Within r2SCAN, the orthorhombic Ge4LiSc4(111) surface [Pnma] is found to have a surface energy of 1.28 J/m².

CdI2-type hafnium ditelluride was studied in r2SCAN+D4, where its highest plasma frequency of any direction equals 1.08 eV, its resistivity times mean free path equals 214.4 10⁻¹⁶ Ω m², its resistivity times mean free path, along the best axis equals 158.5 10⁻¹⁶ Ω m² and its resistivity times mean free path, along the worst axis equals 729.4 10⁻¹⁶ Ω m².

Within r2SCAN+U, Sr2BiVO6 [Cmc21] is found to have a bulk modulus of 58 GPa.

Within HSE06, MgMnF6 [R-3] is found to have a calculated band gap of 5.26 eV.